crystal & space group & system & theory & remark & result \\
\hline
CsCl-type TiZn & - & - & MS2 & - & volume 15 Å³ per atom \\
Nb₅N₆ & P6₃/mcm & uniaxial strain ∥ [112̄0]: +3.6%, transverse dimensions constant & PET-OMAD-S (machine-learned potential) & - & energy relative to the unstrained cell 19.01 meV/atom; uniaxial stress, positive in tension 15.12 GPa \\
In₃ClBr₂ & P6̄m2 & - & GGA-PBE & doubtful & mean electron effective mass 0.19 electron masses \\
ordered In₀.₅Ga₀.₅Sb & P3m1 & - & GGA-PBEsol & - & density 5.627 g/cm³; mean distance to the nearest neighbour 2.698 Å; lattice constant a 4.452 Å; lattice constant c 7.359 Å; mean distance from the Ga site to its 4 nearest neighbours 2.690 Å \\
LaF₃ & Pnma & uniaxially strained by -0.5% along [100] & GGA-PBE & doubtful & hole mass (harmonic mean over directions) 7.602 m_e \\
BN & Fmm2 & ε_biax = +4.5% in the (010) plane, all other strains zero & DFT-LDA & - & lowest optical phonon at the zone centre (negative if imaginary) 744.5 cm⁻¹ \\
B₃P₂As & Cmc2₁ & - & GGA-PBEsol & - & longitudinal speed of sound in a polycrystal 9.702 km/s; transverse speed of sound in a polycrystal 6.271 km/s; elastic Debye temperature 889.8 K \\
VTi2GeSi5 & I4mm & - & GGA-PBE & - & density of states within about 0.2 eV of the Fermi level 0.677 states/eV per atom \\